First-principles data

Within PET-OMAD-S (machine-learned potential), KNaCdSe2 in I-4m2 is found to have a volume of 27.5 Å³/atom.
BaAsH in P2_1/m was studied in hybrid DFT (HSE06), where its volume equals 26.4 Å³/atom.